Simulation summary

With DFT (PBEsol), we obtain for Ta₃Bi₂S₆ in P6₃/mcm, hexagonal a density of states within about 0.4 eV of the Fermi energy of 0.376 states/eV per atom.

With HSE06 hybrid DFT, we obtain for a neutral Si vacancy (site 6 of 11) in Ge4Si11C in Pm (32-atom cell) a density of states within about 0.4 eV of the Fermi energy of 0.089 states/eV per atom.